Simulation summary

planar-constrained hexagonal h-GaN with 16.7% of the cations replaced by Y, clamped to the wurtzite phase's (0001) plane at -2% biaxial strain, one quasi-random Ga40Y8N48 cell / HSE06 on r²SCAN+rVV10 geometries (remark: not checked against measurements) / energy relative to the wurtzite film 511.8 meV per formula unit
planar-constrained hexagonal h-GaN with 16.7% of the cations replaced by Lu, clamped to the wurtzite phase's (0001) plane at -1% biaxial strain, one quasi-random Ga40Lu8N48 cell / r2SCAN (remark: not checked against measurements) / energy relative to the wurtzite film 496.8 meV per formula unit
planar-constrained hexagonal h-GaN with 33.3% of the cations replaced by La, clamped to the wurtzite phase's (0001) plane at +2% biaxial strain, one quasi-random Ga32La16N48 cell / LDA (remark: not checked against measurements) / energy relative to the wurtzite film 301.1 meV per formula unit
layered hexagonal (held flat) AlN with B on 8.33% of the cation sites, clamped to the wurtzite phase's (0001) plane at 0% biaxial strain, one quasi-random Al44B4N48 cell / HSE06 on r²SCAN+rVV10 geometries (remark: not checked against measurements) / energy relative to the wurtzite film 395.6 meV per formula unit
layered hexagonal (held flat) ZnO, clamped to the wurtzite phase's (0001) plane at 0% biaxial strain / PBEsol (remark: not checked against measurements) / energy relative to the wurtzite film 247.0 meV per formula unit
planar-constrained hexagonal h-AlN with 33.3% of the cations replaced by Lu, clamped to the wurtzite phase's (0001) plane at -3% biaxial strain, one quasi-random Al32Lu16N48 cell / LDA (remark: not checked against measurements) / energy relative to the wurtzite film 507.9 meV per formula unit
layered hexagonal (held flat) AlN with Sc on 41.7% of the cation sites, clamped to the wurtzite phase's (0001) plane at +2% biaxial strain, one quasi-random Al28Sc20N48 cell / PBEsol (remark: not checked against measurements) / energy relative to the wurtzite film 31.7 meV per formula unit
planar-constrained hexagonal h-Al₀.₆₇Sc₀.₃₃N with 8.33% of the cations replaced by Ga, clamped to the wurtzite phase's (0001) plane at -2% biaxial strain, one quasi-random Al28Sc16Ga4N48 cell / HSE06 on r²SCAN+rVV10 geometries (remark: not checked against measurements) / energy relative to the wurtzite film 390.7 meV per formula unit
planar-constrained hexagonal h-GaN with 50% of the cations replaced by Sc, clamped to the wurtzite phase's (0001) plane at 0% biaxial strain, one quasi-random Ga24Sc24N48 cell / LDA (remark: not checked against measurements) / energy relative to the wurtzite film 146.3 meV per formula unit
layered hexagonal (held flat) GaN with La on 8.33% of the cation sites, clamped to the wurtzite phase's (0001) plane at +3% biaxial strain, one quasi-random Ga44La4N48 cell / HSE06 on r²SCAN+rVV10 geometries (remark: not checked against measurements) / energy relative to the wurtzite film 398.0 meV per formula unit
AlN in the flat-layer P6_3/mmc-type hexagonal structure (planarity imposed), with Mg on 16.7% and Ta on 8.33% of cation sites, clamped to the wurtzite phase's (0001) plane at -1% biaxial strain, one quasi-random Al36Mg8Ta4N48 cell / r2SCAN (remark: not checked against measurements) / energy relative to the wurtzite film 399.7 meV per formula unit
planar-constrained hexagonal h-Al₀.₇₅Sc₀.₂₅N with 16.7% of the cations replaced by Ga, clamped to the wurtzite phase's (0001) plane at +1% biaxial strain, one quasi-random Al28Sc12Ga8N48 cell / LDA (remark: not checked against measurements) / energy relative to the wurtzite film 228.9 meV per formula unit
planar-constrained hexagonal h-Al₀.₆₇Sc₀.₃₃N with 8.33% of the cations replaced by B, clamped to the wurtzite phase's (0001) plane at -2% biaxial strain, one quasi-random Al28Sc16B4N48 cell / LDA (remark: not checked against measurements) / energy relative to the wurtzite film 232.1 meV per formula unit
planar-constrained hexagonal h-GaN with 16.7% of the cations replaced by La, clamped to the wurtzite phase's (0001) plane at -1% biaxial strain, one quasi-random Ga40La8N48 cell / r²SCAN+rVV10 (remark: not checked against measurements) / energy relative to the wurtzite film 467.1 meV per formula unit
planar-constrained hexagonal h-AlN with 33.3% of the cations replaced by In, clamped to the wurtzite phase's (0001) plane at +2% biaxial strain, one quasi-random Al32In16N48 cell / r2SCAN (remark: not checked against measurements) / energy relative to the wurtzite film 397.3 meV per formula unit
planar-constrained hexagonal h-Al₀.₇₅Sc₀.₂₅N with 8.33% of the cations replaced by Ga, clamped to the wurtzite phase's (0001) plane at 0% biaxial strain, one quasi-random Al32Sc12Ga4N48 cell / HSE06 on r²SCAN+rVV10 geometries (remark: not checked against measurements) / energy relative to the wurtzite film 306.9 meV per formula unit
planar-constrained hexagonal h-Al₀.₇₅Sc₀.₂₅N with 16.7% of the cations replaced by La, clamped to the wurtzite phase's (0001) plane at -1% biaxial strain, one quasi-random Al28Sc12La8N48 cell / r2SCAN (remark: not checked against measurements) / energy relative to the wurtzite film 344.5 meV per formula unit
planar-constrained hexagonal h-AlN with 33.3% of the cations replaced by Sc, clamped to the wurtzite phase's (0001) plane at -2% biaxial strain, one quasi-random Al32Sc16N48 cell / r2SCAN (remark: not checked against measurements) / energy relative to the wurtzite film 389.3 meV per formula unit
layered hexagonal (held flat) AlN with Gd on 16.7% of the cation sites, clamped to the wurtzite phase's (0001) plane at +1% biaxial strain, one quasi-random Al40Gd8N48 cell / r2SCAN (remark: not checked against measurements) / energy relative to the wurtzite film 371.3 meV per formula unit
planar-constrained hexagonal h-AlN with 16.7% of the cations replaced by B, clamped to the wurtzite phase's (0001) plane at -1% biaxial strain, one quasi-random Al40B8N48 cell / r2SCAN (remark: not checked against measurements) / energy relative to the wurtzite film 394.1 meV per formula unit
planar-constrained hexagonal h-GaN with 16.7% of the cations replaced by B, clamped to the wurtzite phase's (0001) plane at 0% biaxial strain, one quasi-random Ga40B8N48 cell / HSE06 on r²SCAN+rVV10 geometries (remark: not checked against measurements) / energy relative to the wurtzite film 400.7 meV per formula unit
planar-constrained hexagonal h-Al₀.₇₅Sc₀.₂₅N with 8.33% of the cations replaced by La, clamped to the wurtzite phase's (0001) plane at 0% biaxial strain, one quasi-random Al32Sc12La4N48 cell / PBEsol (remark: not checked against measurements) / energy relative to the wurtzite film 295.6 meV per formula unit
planar-constrained hexagonal h-Al₀.₇₅Sc₀.₂₅N with 16.7% of the cations replaced by Y, clamped to the wurtzite phase's (0001) plane at +1% biaxial strain, one quasi-random Al28Sc12Y8N48 cell / LDA (remark: not checked against measurements) / energy relative to the wurtzite film 138.2 meV per formula unit
planar-constrained hexagonal h-AlN with 8.33% of the cations replaced by Sc, clamped to the wurtzite phase's (0001) plane at 0% biaxial strain, one quasi-random Al44Sc4N48 cell / LDA (remark: not checked against measurements) / energy relative to the wurtzite film 343.2 meV per formula unit
planar-constrained hexagonal h-ZnO with 16.7% of the cations replaced by Mg, clamped to the wurtzite phase's (0001) plane at -2% biaxial strain, one quasi-random Zn40Mg8O48 cell / r2SCAN (remark: not checked against measurements) / energy relative to the wurtzite film 333.9 meV per formula unit
layered hexagonal (held flat) GaN with Gd on 8.33% of the cation sites, clamped to the wurtzite phase's (0001) plane at -1% biaxial strain, one quasi-random Ga44Gd4N48 cell / LDA (remark: not checked against measurements) / energy relative to the wurtzite film 557.9 meV per formula unit
planar-constrained hexagonal h-GaN with 8.33% of the cations replaced by Y, clamped to the wurtzite phase's (0001) plane at +2% biaxial strain, one quasi-random Ga44Y4N48 cell / r2SCAN (remark: not checked against measurements) / energy relative to the wurtzite film 416.7 meV per formula unit
planar-constrained hexagonal h-GaN with 41.7% of the cations replaced by Sc, clamped to the wurtzite phase's (0001) plane at -2% biaxial strain, one quasi-random Ga28Sc20N48 cell / PBEsol (remark: not checked against measurements) / energy relative to the wurtzite film 368.9 meV per formula unit
planar-constrained hexagonal h-Al₀.₇₅Sc₀.₂₅N with 8.33% of the cations replaced by Y, clamped to the wurtzite phase's (0001) plane at -2% biaxial strain, one quasi-random Al32Sc12Y4N48 cell / LDA (remark: not checked against measurements) / energy relative to the wurtzite film 374.6 meV per formula unit
planar-constrained hexagonal h-GaN with 25% of the cations replaced by Sc, clamped to the wurtzite phase's (0001) plane at 0% biaxial strain, one quasi-random Ga36Sc12N48 cell / HSE06 on r²SCAN+rVV10 geometries (remark: not checked against measurements) / energy relative to the wurtzite film 392.2 meV per formula unit
planar-constrained hexagonal h-GaN with 8.33% of the cations replaced by B, clamped to the wurtzite phase's (0001) plane at 0% biaxial strain, one quasi-random Ga44B4N48 cell / r2SCAN (remark: not checked against measurements) / energy relative to the wurtzite film 470.1 meV per formula unit
planar-constrained hexagonal h-AlN with 8.33% of the cations replaced by Lu, clamped to the wurtzite phase's (0001) plane at +3% biaxial strain, one quasi-random Al44Lu4N48 cell / r²SCAN+rVV10 (remark: not checked against measurements) / energy relative to the wurtzite film 195.5 meV per formula unit